First-principles data

With r2SCAN+rVV10, we obtain for C<sub>8</sub>H<sub>10</sub>O<sub>2</sub> in #14 a mean Bader basin volume (C) of 9.1 Å³, a mean Bader basin volume (H) of 5.8 Å³ and a mean Bader basin volume (O) of 16.6 Å³. With r2SCAN shifted to the HSE06 gap, we obtain for K2CuH2F8 in P21/c a calculated onset above band gap of 0.05 eV, an onset of direct absorption at 10 per μm of 3.69 eV, a direct absorption at 589 nm of 0.00 per μm and an efficiency of an ideal solar cell 0.5 μm thick by direct absorption of 4.6 %. Calculations on Mg<sub>2</sub>Zn<sub>3</sub>Zr in #123 with DFT (r2SCAN) yield a width of hyperbolic range of 0.00 eV and a mean interband ε2 from 800 to 2500 nm of 51. With hybrid DFT (HSE06), we obtain for AsGePt in #14 a calculated least direct gap of 0.53 eV, a calculated band gap with spin-orbit coupling of 0.21 eV and a calculated least direct gap with spin-orbit coupling of 0.54 eV. Calculations on AgSn2TeSe3 in R-3m with r2SCAN+rVV10 yield a states at Fermi level with spin-orbit coupling of 0.43 per eV per atom. With DFT (r2SCAN), we obtain for GdGeMn in #62 a reflectance (450 nm) of 45 %, a reflectance (550 nm) of 48 %, a reflectance (633 nm) of 48 % and a reflectance (650 nm) of 47 %. With r2SCAN+rVV10, we obtain for LaTeI in Pmmn an energy above hull of 76 meV/atom, a cohesive energy of 4.49 eV/atom, a density of 5.06 g/cm³ and a formation energy with spin-orbit coupling of -1.749 eV/atom. With r2SCAN+rVV10, we obtain for Ca<sub>2</sub>Ge<sub>2</sub>LaZn<sub>2</sub> in #166 a colour CIELAB (L*) of 74, a colour CIELAB (a*) of 1, a colour CIELAB (b*) of 5 and a colour CIELAB (C*) of 5.